{"compound": "Ga4IrRh2Ca", "space_group": "R-3m", "method": "r2SCAN", "minimum rhodium–gallium bond distance d_min [Å]": 2.54, "minimum iridium–gallium bond distance d_min [Å]": 2.57, "minimum calcium–gallium bond distance d_min [Å]": 3.06}
{"compound": "Ga2InLa8", "space_group": "C2/m", "method": "r2SCAN", "La 5d electron count per atom (filled states)": 2.3, "mean energy of the filled lanthanum 5d states measured from the Fermi level [eV]": -1.07, "La 4f electron count per atom (filled states)": 0.1, "mean energy of the filled lanthanum 4f states measured from the Fermi level [eV]": -0.74, "In 5s electron count per atom (filled states)": 1.2, "mean energy of the filled indium 5s states measured from the Fermi level [eV]": -5.24}
{"compound": "RhNiSc", "space_group": "Imma", "method": "r2SCAN", "EFG V_zz (Sc) [×10²¹ V/m²]": -0.62, "Sc-site field-gradient asymmetry parameter": 0.95, "Sc quadrupolar coupling constant C_Q (absolute value) [MHz]": 3.28, "highest Sc NQR frequency [MHz]": 0.635, "EFG V_zz (Ni) [×10²¹ V/m²]": -2.27, "Ni-site field-gradient asymmetry parameter": 0.34}
{"compound": "PaCe3K3S8", "space_group": "R-3m", "method": "r2SCAN+rVV10", "abs(m_spin) on Ce (SOC) [μ_B]": 0.99, "abs(m_spin) on Pa (SOC) [μ_B]": 0.79, "total spin magnetization with SOC [μB per formula unit]": 3.90}